formula; functional; density of states within about 0.4 eV of the Fermi energy [states/eV per atom]
L11 PtCu; DFT (PBEsol); 0.515